Calculated properties

[RPBE on r2SCAN+rVV10 geometries] lone copper atom on a free-standing one-layer 1T-ZrS2 membrane with two S vacancies, one in each face and as near each other as possible (remark: not checked against measurements; the empty opening is metastable): cross-layer diffusion barrier starting at the landing site = 0.99 eV
[r2SCAN+rVV10] single-atom Ag on a suspended graphene sheet with a 4N-substituted divacancy rim (remark: not checked against measurements; leaving the opening costs more): cross-layer diffusion barrier starting at the landing site = 0.20 eV, penetration barrier through the sheet from the most stable site = 0.24 eV
[r2SCAN+rVV10] one chromium atom on an unsupported hexagonal BN monolayer with a 21.8° tilt boundary of five- and seven-membered rings, with B-B bonds (remark: not checked against measurements; assumes that the spin changes freely): ΔE‡ for downward passage through the sheet, relative to the landing site on the upper face = 2.96 eV, through-layer migration barrier for an atom landing on the lower face, relative to its landing site = 2.83 eV
[r2SCAN+rVV10] Ag adatom on a free-standing 1H-MoSe2 monolayer with a V_Se2 column vacancy (top and bottom Se of the same column missing) (remark: not checked against measurements): cross-layer diffusion barrier starting at the landing site = 2.69 eV
[r2SCAN+rVV10] Ni (single atom) / pristine free-standing graphene (remark: not checked against measurements): cross-layer diffusion barrier starting at the landing site = 8.36 eV
[HSE06+rVV10 on r2SCAN+rVV10 geometries] one Na atom on free-standing monolayer 1T-SnS2 with two S vacancies, one in each face and as close as they can be (remark: not checked against measurements): cross-layer diffusion barrier starting at the landing site = 1.56 eV
[rev-vdW-DF2 on r2SCAN+rVV10 geometries] one Cu atom on free-standing pristine graphene sheet under 6% biaxial tension (remark: not checked against measurements): cross-layer diffusion barrier starting at the landing site = 4.74 eV
[r2SCAN+rVV10] single Au atom on free-standing monolayer 1H-WS2 with one S of the top layer substituted by O (remark: not checked against measurements; a trap on the path costs more to leave): ΔE‡ for downward passage through the sheet, relative to the landing site on the upper face = 6.55 eV, through-layer migration barrier for an atom landing on the lower face, relative to its landing site = 6.80 eV
[RPBE on r2SCAN+rVV10 geometries] isolated Mg atom on a suspended pristine GaS monolayer (remark: not checked against measurements): cross-layer diffusion barrier starting at the landing site = 2.14 eV
[r2SCAN+rVV10] isolated Sc atom on defective free-standing ML 1T-PtSe2 (one V_Se, upper Se sublayer) (remark: not checked against measurements; from below, a trap on the path costs more to leave; leaving the opening costs more): ΔE‡ for downward passage through the sheet, relative to the landing site on the upper face = 1.22 eV, through-layer migration barrier for an atom landing on the lower face, relative to its landing site = 0.06 eV
[RPBE on r2SCAN+rVV10 geometries] isolated Cu atom on defective free-standing ML 1T-PtSe2 (one V_Se, upper Se sublayer) (remark: not checked against measurements; the highest hop lies on one face, not in the crossing): ΔE‡ for downward passage through the sheet, relative to the landing site on the upper face = 1.31 eV, through-layer migration barrier for an atom landing on the lower face, relative to its landing site = 0.72 eV
[HSE06+rVV10 on r2SCAN+rVV10 geometries] single Ni atom on unsupported pristine monolayer hexagonal BN at 2% equibiaxial tensile strain (remark: not checked against measurements): cross-layer diffusion barrier starting at the landing site = 5.22 eV
[RPBE on r2SCAN+rVV10 geometries] single Bi adatom on free-standing graphene with a divacancy whose reconstruction gives three five-membered and three seven-membered rings (remark: not checked against measurements; assumes that the spin changes freely): cross-layer diffusion barrier starting at the landing site = 8.49 eV
[HSE06+rVV10 on r2SCAN+rVV10 geometries] single Sr atom on freestanding pristine monolayer PtS2 in the 1T phase (remark: not checked against measurements; assumes that the spin changes freely): cross-layer diffusion barrier starting at the landing site = 4.21 eV, penetration barrier through the sheet from the most stable site = 4.39 eV
[RPBE on rev-vdW-DF2 geometries] one Au atom on free-standing monolayer 1H-TaS2 with one Ta vacancy (remark: not checked against measurements; a trap on the path costs more to leave; leaving the opening costs more): cross-layer diffusion barrier starting at the landing site = 0.41 eV
[r2SCAN+rVV10] free-standing monolayer 1H-MoS2 with a 21.8°, Mo-Mo-bonded 5-7 tilt boundary and one adsorbed Al atom (remark: not checked against measurements; the top is a crossing of two electronic states; a trap on the path costs more to leave; assumes that the spin changes freely; leaving the opening costs more): cross-layer diffusion barrier starting at the landing site = 0.01 eV